Computed values

At the r2SCAN+D4 level, C$_{5}$H$_{10}$CdN$_{4}$O$_{4}$S$_{2}$ (space group P2$_{1}$2$_{1}$2$_{1}$, #19) (at 6 GPa) shows an average electron effective mass of 3.17 m_e.
At the PBEsol level, CdV$_{2}$O$_{6}$ (space group Amm2, #38) shows an average electron effective mass of 1.44 m_e.
According to LDA, MgCd3SeTe3 (space group P3m1) has an average electron effective mass of 0.08 m_e.
According to HSE06, K$_{2}$Na$_{2}$PoSe (space group P4/nmm, #129) has an average electron effective mass of 0.21 m_e.
According to SCAN, Nb$_{2}$MoO$_{8}$ (space group Cmm2, #35) has an average electron effective mass of 1.48 m_e.
At the rVV10 level, C10H9IN2O (space group P-1) (remark: doubtful) shows an average electron effective mass of 2.76 m_e.
At the LDA level, pyrite-type PtN$_{2}$ (under biaxial strain of -1.5% in the (111) plane, other dimensions fixed) (remark: doubtful) shows an average electron effective mass of 0.59 m_e.
According to r²SCAN, ordered Ga$_{2.5}$Al$_{0.5}$BN$_{4}$ (space group P3m1, #156) (at 3 GPa) has an average electron effective mass of 0.32 m_e.